Computed values

| Formula | Case | Method | Remark | Result |
|---|---|---|---|---|
| bare alpha-quartz SiO2 (0001) with a siloxane (Si–O–Si) bridged termination | N atom (in C9H24HfN3; bonded to 2 C and Hf; one of 3 alike) of the adsorbed product of the step Hf(NEtMe)4 → Hf(NEtMe)3* + NEtMe*, adsorption density 0.70 nm⁻² | PBEsol ΔSCF on r2SCAN+rVV10 geometries | its lab check passed, but had no case like this; the product may have lower forms | N 1s BE (vs. E_vac of the adsorbate-free surface, one-point calibration to experiment) 403.15 eV |
| aminated m-HfO2(001) surface with bridging NH2 and bridging OH coverages of 3.8 and 3.8 nm⁻², respectively | surface N atom (bonded to 2 H and Hf, and to O of the adsorbate; 0.6 Å above the adsorbate-free surface's top heavy atom) beside adsorbed atomic O, adsorption density 0.95 nm⁻² | HSE06 ΔSCF on r2SCAN+rVV10 geometries | its lab check passed, but had no case like this; the surface is metastable, as it has a lower form; at best metastable, as a reacted form is lower; a bond of the surface opens | N 1s BE (vs. E_vac of the adsorbate-free surface, one-point calibration to experiment) 405.34 eV |
| β-Si3N4(0001) (6.0 NH2/nm², 6.0 NH/nm²) | surface N atom (bonded to H and Si, and to B of the adsorbate; donating an H bond to N; level with the adsorbate-free surface's top heavy atom) beside the adsorbed product of the step N-BCl2* + N2H4 → N-BCl(NHNH2)* + HCl (earlier: BCl3 binds at N-H and loses Cl as HCl), adsorption density 0.67 nm⁻² | r2SCAN ΔSCF on r2SCAN+rVV10 geometries | its lab check passed, but had no case like this; the product may have lower forms | N 1s BE (vs. E_vac of the adsorbate-free surface, one-point calibration to experiment) 401.57 eV; N 1s chemical shift referenced to the substrate's own N 1s line 1.15 eV; ΔBE_initial(N 1s) vs. substrate peak 0.63 eV; relaxation contribution to the N 1s chemical shift with respect to the substrate peak 0.52 eV |